Task: estimate the r²SCAN result for Pd₆AuAl (space group C2/m, #12).
Answer: E_f -0.35 eV/atom

Q: What does r²SCAN give for CoAl₇O₁₂ (space group R3̄, #148)?
A: The mean atomic volume is 8.5 Å³ per atom.